{"compound": "Co(0001) + 4.8 Cl nm⁻² (terrace)", "system": "etch step *CoCl + *Cl → CoCl2(g) (the Co is an adatom, and takes Cl from the terrace), 0.84 nm² cell", "method": "RPBE//r²SCAN+rVV10", "remark": "not checked against measurements; the open-shell product is less sure", "E_rxn to the isolated products [eV]": 1.68, "E_des(product) [eV]": 1.60, "negative of the adsorption energy of the gaseous product in its most stable adsorbed form found [eV]": 1.73}